Simulation summary

Q: What does r2SCAN give for ScCo2Ga3 (#63)?
A: The average QTAIM atomic volume of Sc is 11.8 Å3, the average QTAIM atomic volume of Co is 14.2 Å3 and the average QTAIM atomic volume of Ga is 15.8 Å3.

Q: What does r2SCAN give for Ni20Sn3B6 (Fm-3m)?
A: The average QTAIM atomic volume of Ni is 10.4 Å3, the average QTAIM atomic volume of Sn is 14.6 Å3 and the average QTAIM atomic volume of B is 7.4 Å3.

Task: estimate the r2SCAN result for Fe13Ge2 (#2).
Answer: average QTAIM atomic volume of Fe 11.5 Å3 and average QTAIM atomic volume of Ge 14.8 Å3

Task: estimate the r2SCAN result for Mn2Pd7Au2 (#44).
Answer: average QTAIM atomic volume of Mn 10.6 Å3, average QTAIM atomic volume of Pd 16.6 Å3 and average QTAIM atomic volume of Au 18.4 Å3

Task: estimate the r2SCAN result for Ta5Nb2V (#55).
Answer: average QTAIM atomic volume of Ta 18.6 Å3, average QTAIM atomic volume of Nb 17.2 Å3 and average QTAIM atomic volume of V 13.7 Å3

Task: estimate the r2SCAN+rVV10 result for C14H14N2O4Zn (#2).
Answer: average QTAIM atomic volume of N 13.0 Å3, average QTAIM atomic volume of H 6.3 Å3, average QTAIM atomic volume of Zn 9.5 Å3, average QTAIM atomic volume of C 9.6 Å3 and average QTAIM atomic volume of O 16.0 Å3

Q: What does r2SCAN give for B2 PrZn?
A: The average QTAIM atomic volume of Pr is 24.3 Å3 and the average QTAIM atomic volume of Zn is 26.4 Å3.

Q: What does r2SCAN give for Hf5FeRu4 (#123)?
A: The average QTAIM atomic volume of Hf is 13.0 Å3, the average QTAIM atomic volume of Fe is 17.2 Å3 and the average QTAIM atomic volume of Ru is 20.8 Å3.

Task: estimate the r2SCAN result for Gd3Mg3CuAl2 (#189).
Answer: average QTAIM atomic volume of Gd 21.7 Å3, average QTAIM atomic volume of Mg 9.2 Å3, average QTAIM atomic volume of Cu 40.0 Å3 and average QTAIM atomic volume of Al 38.8 Å3

Task: estimate the r2SCAN result for La2PtCu5 (#63).
Answer: average QTAIM atomic volume of La 21.0 Å3, average QTAIM atomic volume of Pt 27.5 Å3 and average QTAIM atomic volume of Cu 15.5 Å3

Task: estimate the r2SCAN result for Ce2Ir3Cu (R-3m).
Answer: average QTAIM atomic volume of Ce 17.7 Å3, average QTAIM atomic volume of Ir 19.3 Å3 and average QTAIM atomic volume of Cu 11.9 Å3

Q: What does r2SCAN give for Ti5VC3 (#65)?
A: The average QTAIM atomic volume of Ti is 11.5 Å3, the average QTAIM atomic volume of V is 13.5 Å3 and the average QTAIM atomic volume of C is 14.5 Å3.

Q: What does r2SCAN+rVV10 give for Ba2LaS3 (C2/m)?
A: The average QTAIM atomic volume of Ba is 27.5 Å3, the average QTAIM atomic volume of La is 22.9 Å3 and the average QTAIM atomic volume of S is 33.2 Å3.

Q: What does r2SCAN give for AgAuSe (C2/m)?
A: The average QTAIM atomic volume of Ag is 19.0 Å3, the average QTAIM atomic volume of Au is 23.6 Å3 and the average QTAIM atomic volume of Se is 26.6 Å3.

Task: estimate the r2SCAN+rVV10 result for C14H6Cl2CuN2O8 (#2).
Answer: average QTAIM atomic volume of Cu 9.1 Å3, average QTAIM atomic volume of C 9.8 Å3, average QTAIM atomic volume of O 15.6 Å3, average QTAIM atomic volume of N 6.9 Å3, average QTAIM atomic volume of H 6.1 Å3 and average QTAIM atomic volume of Cl 31.1 Å3

Q: What does r2SCAN+rVV10 give for iodine pentachloride (#6)?
A: The average QTAIM atomic volume of I is 27.5 Å3 and the average QTAIM atomic volume of Cl is 30.9 Å3.

Task: estimate the r2SCAN result for cesium bismuth molybdate (#147).
Answer: average QTAIM atomic volume of Cs 36.8 Å3, average QTAIM atomic volume of Bi 18.0 Å3, average QTAIM atomic volume of Mo 11.8 Å3 and average QTAIM atomic volume of O 19.9 Å3

Task: estimate the r2SCAN result for Cs2UTe3O12 (#166).
Answer: average QTAIM atomic volume of Cs 37.2 Å3, average QTAIM atomic volume of U 15.6 Å3, average QTAIM atomic volume of Te 9.1 Å3 and average QTAIM atomic volume of O 15.0 Å3

Task: estimate the r2SCAN+rVV10 result for C14H20BClFeOSn (#2).
Answer: average QTAIM atomic volume of Cl 35.4 Å3

Task: estimate the r2SCAN+U result for Ni2FeSnO6 (#146).
Answer: average QTAIM atomic volume of Ni 8.2 Å3, average QTAIM atomic volume of Fe 7.9 Å3, average QTAIM atomic volume of Sn 10.1 Å3 and average QTAIM atomic volume of O 11.5 Å3

Q: What does r2SCAN give for V6CoAl (Pm-3)?
A: The average QTAIM atomic volume of V is 12.2 Å3, the average QTAIM atomic volume of Co is 16.5 Å3 and the average QTAIM atomic volume of Al is 13.8 Å3.

Q: What does r2SCAN+rVV10 give for C7H6K3N3O4PbS3 (#11)?
A: The average QTAIM atomic volume of S is 31.1 Å3.

Task: estimate the r2SCAN+rVV10 result for UCdBi2 (#123).
Answer: average QTAIM atomic volume of U 23.8 Å3, average QTAIM atomic volume of Cd 23.1 Å3 and average QTAIM atomic volume of Bi 30.8 Å3

Task: estimate the r2SCAN result for LaMgAg4 (#216).
Answer: average QTAIM atomic volume of La 23.5 Å3, average QTAIM atomic volume of Mg 10.0 Å3 and average QTAIM atomic volume of Ag 23.5 Å3

Q: What does r2SCAN+rVV10 give for C14H12CuN8S2 (#15)?
A: The average QTAIM atomic volume of Cu is 10.0 Å3, the average QTAIM atomic volume of C is 9.6 Å3, the average QTAIM atomic volume of N is 14.5 Å3, the average QTAIM atomic volume of H is 6.1 Å3 and the average QTAIM atomic volume of S is 29.2 Å3.

Q: What does r2SCAN+U give for Cu4Mg2V6O21 (#1)?
A: The average QTAIM atomic volume of Cu is 10.8 Å3, the average QTAIM atomic volume of Mg is 5.0 Å3, the average QTAIM atomic volume of V is 7.4 Å3 and the average QTAIM atomic volume of O is 16.3 Å3.

Q: What does r2SCAN give for BaSr3Ni (#221)?
A: The average QTAIM atomic volume of Ba is 55.3 Å3, the average QTAIM atomic volume of Sr is 34.1 Å3 and the average QTAIM atomic volume of Ni is 65.5 Å3.

Task: estimate the r2SCAN+rVV10 result for Ba2GaZrSe5 (#36).
Answer: average QTAIM atomic volume of Ba 26.5 Å3, average QTAIM atomic volume of Ga 15.5 Å3, average QTAIM atomic volume of Zr 15.1 Å3 and average QTAIM atomic volume of Se 33.7 Å3

Q: What does r2SCAN give for Ca3Ga (#86)?
A: The average QTAIM atomic volume of Ca is 22.1 Å3 and the average QTAIM atomic volume of Ga is 65.5 Å3.

Q: What does r2SCAN+U give for NaLiNi2F6 (#146)?
A: The average QTAIM atomic volume of Na is 7.8 Å3, the average QTAIM atomic volume of Li is 3.2 Å3, the average QTAIM atomic volume of Ni is 8.8 Å3 and the average QTAIM atomic volume of F is 13.5 Å3.

Task: estimate the r2SCAN result for Zr3Ta2C5 (R-3m).
Answer: average QTAIM atomic volume of Zr 11.2 Å3, average QTAIM atomic volume of Ta 11.2 Å3 and average QTAIM atomic volume of C 13.2 Å3

Task: estimate the r2SCAN result for Sr6Cu2N (#14).
Answer: average QTAIM atomic volume of Sr 27.6 Å3, average QTAIM atomic volume of Cu 57.8 Å3 and average QTAIM atomic volume of N 22.3 Å3